Task: estimate the r2SCAN+rVV10 shifted to the HSE06 gap result for triclinic C30H24N6 (P-1).
Answer: calculated absorption onset relative to the band gap 0.03 eV, lowest photon energy with direct absorption coefficient α_dir ≥ 10 μm⁻¹ 2.59 eV, α at 589 nm (direct transitions only) 0.00 per μm and ideal solar cell efficiency for a 0.5 μm thick absorber with direct absorption only 10.4 %

Q: What does r2SCAN shifted to the HSE06 gap give for monoclinic Li2GeSe3 (Cc)?
A: The calculated absorption onset relative to the band gap is 0.03 eV, the lowest photon energy with direct absorption coefficient α_dir ≥ 10 μm⁻¹ is 3.11 eV, the α at 589 nm (direct transitions only) is 0.00 per μm and the ideal solar cell efficiency for a 0.5 μm thick absorber with direct absorption only is 17.0 %.

Task: estimate the r2SCAN shifted to the HSE06 gap result for monoclinic Rb2K3AtO6 (C2/m).
Answer: calculated absorption onset relative to the band gap 0.50 eV, lowest photon energy with direct absorption coefficient α_dir ≥ 10 μm⁻¹ 3.63 eV, α at 589 nm (direct transitions only) 0.00 per μm and ideal solar cell efficiency for a 0.5 μm thick absorber with direct absorption only 3.5 %

Task: estimate the r2SCAN+rVV10 shifted to the HSE06 gap result for Rb2HoYSe4 (P2/m) (remark: 4f levels left out).
Answer: calculated absorption onset relative to the band gap 0.79 eV, lowest photon energy with direct absorption coefficient α_dir ≥ 10 μm⁻¹ 3.59 eV, α at 589 nm (direct transitions only) 0.00 per μm and ideal solar cell efficiency for a 0.5 μm thick absorber with direct absorption only 0.9 %

Q: What does r2SCAN+rVV10 shifted to the HSE06 gap give for monoclinic Cs2Np2SnSe6 (C2/m)?
A: The calculated absorption onset relative to the band gap is 0.07 eV, the lowest photon energy with direct absorption coefficient α_dir ≥ 10 μm⁻¹ is 1.47 eV, the α at 589 nm (direct transitions only) is 0.072 per μm and the ideal solar cell efficiency for a 0.5 μm thick absorber with direct absorption only is 24.0 %.

Q: What does r2SCAN shifted to the HSE06 gap give for Rb4RhO4 (I4/m)?
A: The calculated absorption onset relative to the band gap is 0.19 eV, the lowest photon energy with direct absorption coefficient α_dir ≥ 10 μm⁻¹ is 2.77 eV, the α at 589 nm (direct transitions only) is 0.00 per μm and the ideal solar cell efficiency for a 0.5 μm thick absorber with direct absorption only is 6.7 %.

Q: What does r2SCAN+rVV10 shifted to the HSE06 gap give for hexagonal RbY2InSe4 (P-6m2)?
A: The calculated absorption onset relative to the band gap is 0.92 eV, the lowest photon energy with direct absorption coefficient α_dir ≥ 10 μm⁻¹ is 3.21 eV, the α at 589 nm (direct transitions only) is 0.00 per μm and the ideal solar cell efficiency for a 0.5 μm thick absorber with direct absorption only is 3.9 %.

Q: What does r2SCAN+rVV10 shifted to the HSE06 gap give for tetragonal FrRb3S2 (P-4m2)?
A: The calculated absorption onset relative to the band gap is 0.66 eV, the lowest photon energy with direct absorption coefficient α_dir ≥ 10 μm⁻¹ is 3.79 eV, the α at 589 nm (direct transitions only) is 0.00 per μm and the ideal solar cell efficiency for a 0.5 μm thick absorber with direct absorption only is 2.2 %.